According to r²SCAN+rVV10, polar orthorhombic (Pca21) ZrO2 with Al on 12.5% of the cation sites and compensating vacancies on 3.12% of the O sites ((001) film at +2% biaxial strain, one quasi-random Zr28Al4O62 cell, single domain, axis 1 the long one and 3 along the polarization as counted from fluorite) (remark: not checked against measurements; the polar phase is strongly distorted; a more distorted form of the stress-free polar phase is lower) has a piezoelectric constant e33 of -2.82 C/m², a piezoelectric constant e31 of -1.94 C/m², a piezoelectric constant e32 of -1.53 C/m², a piezoelectric constant e15 of 0.12 C/m² and a piezoelectric constant e24 of 0.79 C/m². At the HSE06 level, ZrO2:S in the polar Pca21 orthorhombic phase, 1.56% anion-site substitution (stress-free, Zr32O63S cell, single domain, axis 1 the long one and 3 along the polarization as counted from fluorite) (remark: not checked against measurements) shows a piezoelectric constant e33 of -1.54 C/m², a piezoelectric constant e31 of -2.03 C/m², a piezoelectric constant e32 of -1.87 C/m², a piezoelectric constant e15 of -0.34 C/m² and a piezoelectric constant e24 of 0.66 C/m².